Formula & Functional & Remark & Thermodynamic energy threshold E_thr at 0 K [eV] \\
\hline
the gas-phase dissociative electron attachment e⁻ + BEt → B⁻ + C2H5 & PBE0-D3(BJ)//ωB97X-D3(BJ) & not checked against measurements & 3.22 \\